- diffusion of the interstitial H along the coincidence interface of NiAl(110) with Ru(0001), near-coincidence match 8:15, rotated through 30°, Ru layer strained in plane by -0.2% and -2.2%: DFT (PBEsol) (remark: the same calculation in r2SCAN missed its lab check; an idealized interface) defect formation energy at the boundary minus that of the same defect in bulk NiAl -0.62 eV
- diffusion of the interstitial O along the coincidence interface of NiAl(110) with Ta-terminated WC-type TaN(0001), 13:20 supercell match, relative rotation 16.1°, with the strain (1.5% and -0.6%) applied to TaN: DFT (PBEsol) (remark: the same calculation in r2SCAN missed its lab check; an idealized interface) defect formation energy at the boundary minus that of the same defect in bulk NiAl -2.48 eV